Computed values

Crystal, Case, Method, Remark, Result
clean Mo(110), "C atom (in C5H5Ru; bonded to H, 2 C and Ru; one of 5 alike) of the adsorbed product of the step RuCp2 → Ru(C5H5)* + C5H5*, coverage = 0.89/nm2", RPBE ΔSCF on r²SCAN+rVV10 geometries, not checked against measurements; the product may have lower forms, "chemical shift of the carbon 1s binding energy relative to C with one H, 2 C and one Ru as neighbours in ruthenocene vapour, with the surface's pre-adsorption work function added -1.13 eV"
"AlN:Y (4.17 cat%), layered hexagonal structure with the layers fixed flat", "zero external stress, random alloy modelled by one Al46Y2N48 SQS", PBEsol, not checked against measurements, a lattice parameter 3.331 angstrom; c-axis lattice constant 4.191 angstrom
a free-standing (001) film of 3 cation layers cut from θ (C2/m) Al2O3, "indexed on a 11.8 × 2.9 × 5.6 Å cell, bare", r²SCAN+rVV10, not checked against measurements, "average Bader charge on the cations of cation plane 1, counting from the surface of higher vacuum energy 2.48 e; average Bader charge on the cations of cation plane 2, counting from the surface of higher vacuum energy 2.50 e; average Bader charge on the cations of cation plane 3, counting from the surface of higher vacuum energy 2.49 e"
w-Al0.750Ga0.250N with a 180° domain wall on (21-30), "IDB*, kink density 1 per 2.5 cells, wall displacement via kink migration, single random-alloy realization, 216 sites", HSE06 on r²SCAN+rVV10 geometries, not checked against measurements, domain-wall energy 306 mJ/m²